Computed values

When ordered In0.25Ga0.75Sb (R3m) is calculated with PET-OMat-S (machine-learned potential), the enthalpy of formation is -0.12 eV/atom.
When Cu5Nb (R-3c) is calculated with WC, the density of states within about 0.4 eV of the Fermi energy is 0.570 states/eV per atom.
When HfNi5 (F-43m) is calculated with LDA (VWN), the theoretical band gap is 0.00 eV.
We ran PBE on Ti2SnCaO6 (Amm2) (remark: doubtful) and found that its m_e* is 1.34 m_0.
When TiZrBa2O6 (P4/mmm) (-1% uniaxial deformation along [110]) is calculated with rigid-ion Morse (force field), the average volume per atom is 13.8 Å³ per atom.
When CeN (Fm-3m) is calculated with PBEsol+SOC (remark: doubtful: it includes the strain energy of another functional's geometry), the enthalpy of formation is -1.58 eV/atom. Experimentally, it has a formation enthalpy of -326.6 kJ/mol, or -1.692 eV/atom (298 K).
We ran PBEsol on In2Ga4P5As (Cm) (-1.2% uniaxial strain along [100]) and found that its unit-cell parameter a is 20.37 Å, its lattice parameter b is 3.968 Å, its length of lattice vector c is 6.546 Å, its density is 4.635 g/cm^3, its mean NN distance is 2.391 Å and its shortest Ga–X distance (X in the first shell) is 2.311 Å.
We ran PBEsol on ordered Sn0.2Si0.8C (P3m1) (+1% uniaxial deformation along [1-100]) and found that its hole effective mass m_h* harmonically averaged over directions is 0.607 m_0, its energy difference ΔE with respect to the unstrained lattice is 1.269 meV per atom and its σ (uniaxial, tension positive) is 3.739 GPa.